Simulation summary

As measured, MnO (cubic, Fm-3m) has a formation enthalpy of -385 kJ/mol (298 K).
Q: What does r2SCAN give for MnO [P4$_2$/mnm, no. 136]?
A: The enthalpy of formation is -1.9 eV/atom.

Q: What does PBE give for Hf$_5$Ni$_8$Ga$_3$ [Pm$\bar{3}$m, no. 221]?
A: The enthalpy of formation is -0.5 eV/atom.

Task: estimate the r2SCAN+rVV10 result for Mg$_8$O$_7$(OH)$_2$ [R$\bar{3}$m, no. 166].
Answer: enthalpy of formation -2.7 eV/atom

Q: What does r2SCAN+rVV10 give for Th3HfSb5 [P63/mcm]?
A: The enthalpy of formation is -1.0 eV/atom.

Q: What does r2SCAN give for MnPd$_3$N [Pm$\bar{3}$m, no. 221]?
A: The enthalpy of formation is 0.0 eV/atom.

Task: estimate the r2SCAN result for TiTc2Ga [P4/mmm].
Answer: enthalpy of formation -0.3 eV/atom

In experiments on CaC2 (C11, I4/mmm), the formation enthalpy is -59.8 kJ/mol (298 K).
Task: estimate the r2SCAN result for CaC2 [Pa-3].
Answer: enthalpy of formation -0.1 eV/atom

Q: What does r2SCAN give for LiAsH$_2$ [P$\bar{4}$2$_1$m, no. 113]?
A: The enthalpy of formation is -0.2 eV/atom.

Task: estimate the r2SCAN+rVV10 result for Rb$_2$PbZnBr$_6$ [C2/m, no. 12].
Answer: enthalpy of formation -1.4 eV/atom

Task: estimate the r2SCAN result for Re$_6$OsB$_3$ [P6$_3$mc, no. 186].
Answer: enthalpy of formation -0.2 eV/atom

Q: What does PBE give for Th$_3$Ni$_3$Bi$_4$ [I$\bar{4}$3d, no. 220]?
A: The enthalpy of formation is -0.7 eV/atom.

Q: What does r2SCAN give for NiPdSi [Pnma, no. 62]?
A: The enthalpy of formation is -0.6 eV/atom.

Experimentally, FeO2H (Cmcm) has a formation enthalpy of -552 kJ/mol (lepidocrocite (γ)).
Task: estimate the r2SCAN result for lepidocrocite (FeO2H) [Cmcm].
Answer: enthalpy of formation -1.4 eV/atom

Task: estimate the r2SCAN result for Na2Mo3O9 [P4/mmm].
Answer: enthalpy of formation -2.2 eV/atom

Q: What does r2SCAN give for RuSi4P4 [C2]?
A: The enthalpy of formation is -0.3 eV/atom.

Q: What does r2SCAN+rVV10 give for In5S5Cl [P21/m]?
A: The enthalpy of formation is -0.8 eV/atom.

Task: estimate the r2SCAN+U result for SrAcMnFeO$_6$ [P4/nmm, no. 129].
Answer: enthalpy of formation -2.7 eV/atom

Experimentally, AlO2H (boehmite, Cmcm) has a formation enthalpy of -987.4 kJ/mol (298 K).
Task: estimate the PBE result for AlO2H [R-3m].
Answer: enthalpy of formation -2.3 eV/atom

Q: What does r2SCAN give for LiBi$_3$O$_4$Cl$_2$ [Amm2, no. 38]?
A: The enthalpy of formation is -1.5 eV/atom.

Task: estimate the r2SCAN result for γ-Sn$_3$N$_4$.
Answer: enthalpy of formation 0.1 eV/atom

Task: estimate the r2SCAN result for VRuPt [Imm2, no. 44].
Answer: enthalpy of formation -0.3 eV/atom

As measured, MgCN2 (R-3m) has a formation enthalpy of -60.3 kcal/mol (298 K).
Task: estimate the r2SCANh result for MgCN2 [I-42d].
Answer: enthalpy of formation -0.2 eV/atom

Q: What does r2SCAN give for Y$_2$Pt$_3$Cu$_{14}$ [R$\bar{3}$m, no. 166]?
A: The enthalpy of formation is -0.3 eV/atom.

Task: estimate the r2SCAN result for BaMnPdAs$_2$ [P4/mmm, no. 123].
Answer: enthalpy of formation -0.9 eV/atom

Q: What does r2SCAN give for MgAlGe [P4/nmm, no. 129]?
A: The enthalpy of formation is -0.1 eV/atom.

Q: What does r2SCAN give for BeGe(BO3)2 [R-3]?
A: The enthalpy of formation is -2.3 eV/atom.

Task: estimate the r2SCAN+U result for Pd$_3$V$_2$O$_8$ [R$\bar{3}$m, no. 166].
Answer: enthalpy of formation -1.4 eV/atom

Q: What does r2SCAN give for RbNa$_2$ScF$_6$ [P6$_3$, no. 173]?
A: The enthalpy of formation is -3.5 eV/atom.

Q: What does r2SCAN+U give for Cs$_2$V$_4$O$_{11}$ [C2/m, no. 12] (no spin)?
A: The enthalpy of formation is -2.4 eV/atom.

Task: estimate the r2SCAN+D4 result for C3H5N3S2 [P1].
Answer: enthalpy of formation 0.1 eV/atom

Experiment gives FeSi2 (Cmce) a formation enthalpy of -18.6 kcal/mol, or -0.269 eV/atom (298 K).
Q: What does r2SCAN give for FeSi$_2$ [Cmcm, no. 63]?
A: The enthalpy of formation is -0.2 eV/atom.

Q: What does r2SCAN give for CaRuSi [P4/nmm, no. 129]?
A: The enthalpy of formation is -0.7 eV/atom.